methylated amorphous SiO2 (a model of SiOCH), with 2.8 Si-CH3 and 1.4 OH per nm², tricarbonyl(trimethylenemethane)ruthenium adsorbed on a full inhibitor layer of 1,3-diisopropylimidazol-2-ylidene (bound by IiPr + H* → C9H17N2*; 0.7 per nm²), 1.45 nm² cell / transition-state theory on r2SCAN+rVV10 (remark: not checked against measurements; one patch of a glass that a learned potential made; the slab may have a lower form; with estimated vibrations) / log10 of the rate constant of molecular desorption in s⁻¹ (150 °C) 12.3
clean (110) surface of molybdenum, Mo(CO)6 adsorbed on a full inhibitor layer of octylphosphonic acid (bound by OctPO3H2 → PC8H18O3* + ½ H2; 5.9 per nm²), 1.54 nm² cell / transition-state theory on optB88-vdW//r2SCAN+rVV10 (remark: not checked against measurements; with estimated vibrations) / log10 of the rate constant of molecular desorption in s⁻¹ (150 °C) 11.9 / log10 of the rate constant of molecular desorption in s⁻¹ (250 °C) 12.8
bare TiN(100), dicobalt hexacarbonyl tert-butylacetylene adsorbed on a full inhibitor layer of aniline (bound by aniline → C6H6N* + ½ H2; 4.5 per nm²), 1.78 nm² cell / transition-state theory on r2SCAN+rVV10 (remark: not checked against measurements; with estimated vibrations) / log10 of the rate constant of molecular desorption in s⁻¹ (150 °C) 12.8
OH-terminated wz-CoO(0001), 5.7 bridge-bonded OH per nm², a model for cobalt's native oxide, tetrakis(dimethylamido)hafnium adsorbed on a full inhibitor layer of bis(dimethylamino)dimethylsilane (bound by SiMe2(NMe2)2 + H* → SiC4H12N* + C2H7N; 2.8 per nm²), 1.40 nm² cell / transition-state theory on r2SCAN+rVV10 (remark: not checked against measurements; with estimated vibrations) / log10 of the rate constant of molecular desorption in s⁻¹ (150 °C) 12.6
bare Ru(0001), bis(cyclopentadienyl)dimethylhafnium adsorbed on a full inhibitor layer of 3-hexyne (bound by hexyne → C6H9* + ½ H2; 3.2 per nm²), 1.57 nm² cell / transition-state theory on rev-vdW-DF2//r2SCAN+rVV10 (remark: not checked against measurements; with estimated vibrations) / log10 of the rate constant of molecular desorption in s⁻¹ (150 °C) 12.2
bare Cu(111), bis(acetylacetonato)dicarbonylruthenium adsorbed on a full inhibitor layer of aniline (bound by aniline → C6H6N* + ½ H2; 5.4 per nm²), 1.48 nm² cell / transition-state theory on optB88-vdW//r2SCAN+rVV10 (remark: not checked against measurements; with estimated vibrations) / log10 of the rate constant of molecular desorption in s⁻¹ (150 °C) 11.6 / log10 of the rate constant of molecular desorption in s⁻¹ (250 °C) 13.0
bare W(110), HfCl4 adsorbed on a full inhibitor layer of pinacolborane (bound by HBpin → BC6H12O2* + ½ H2; 2.7 per nm²), 1.48 nm² cell / transition-state theory on optB88-vdW//r2SCAN+rVV10 (remark: not checked against measurements; it binds more strongly between the inhibitors; rates may be too high at low temperature; with estimated vibrations) / log10 of the rate constant of molecular desorption in s⁻¹ (150 °C) 10.9 / log10 of the rate constant of molecular desorption in s⁻¹ (250 °C) 12.0 / log10 of the rate constant of molecular desorption in s⁻¹ (350 °C) 12.7
amorphous Si3N4 with 4.3 NH2 and 4.3 NH per nm², carrying the product of N-H* + MoO2(acac)2 → N-MoO2(acac)* + Hacac, H2 adsorbed, 2.33 nm² cell / transition-state theory on rev-vdW-DF2//r2SCAN+rVV10 (remark: not checked against measurements; one patch of a glass that a learned potential made; the precursor's own reaction is doubtful; the reference surface relaxed to a lower form; the slab has a lower form) / log10 of the rate constant of molecular desorption in s⁻¹ (150 °C) 12.7 / log10 of the rate constant of molecular desorption in s⁻¹ (250 °C) 12.7 / log10 of the rate constant of molecular desorption in s⁻¹ (350 °C) 12.6 / log10 of the rate constant of molecular desorption in s⁻¹ (450 °C) 12.6
amorphous HfO2 with 6.7 OH per nm², HfCl4 adsorbed on a full inhibitor layer of aniline (bound by aniline + OH* → C6H6N* + H2O; 4.2 per nm²), less one molecule per cell,, 1.19 nm² cell / transition-state theory on ωB97M-V//r2SCAN+rVV10 (remark: not checked against measurements; it binds more strongly between the inhibitors; one patch of a glass that a learned potential made; rates may be too high at low temperature; with estimated vibrations) / log10 of the rate constant of molecular desorption in s⁻¹ (150 °C) 6.0 / log10 of the rate constant of molecular desorption in s⁻¹ (250 °C) 8.4 / log10 of the rate constant of molecular desorption in s⁻¹ (350 °C) 9.9